Computed values

rev-vdW-DF2 on r2SCAN+rVV10 geometries predicts that the reaction Si-O + NH3 → Si-NH2 + H-O of one molecule with one Si-O bond in densified amorphous SiO2 (mean over 3 typical bonds) (remark: barely checked against measurements; the glass is a bond-switching model; probably about 0.2 eV too low, to judge by coupled cluster on molecules; at some sites the attacked bond doesn't fully break; at some sites a higher saddle may lie on the way; at some sites it includes the molecule's move from another atom, where it may react more easily) has an Ea (from the molecule's lowest state next to the bond) of 1.94 eV.